Computed values

With rev-vdW-DF2, we obtain for SnReS4 [Pmma] a volume of 20.2 Å³ per atom.
With GGA-PBEsol, we obtain for CaCdGe [P4/nmm] a volume of 23.0 Å³ per atom.
Calculations on NaAgZnCdIn2S6 [Pm] with PET-MAD-S 1.6 (machine-learned potential) yield a volume of 24.5 Å³ per atom.
With r²SCAN, we obtain for W2IrRh3Al2 [I4mm] a volume of 14.0 Å³ per atom.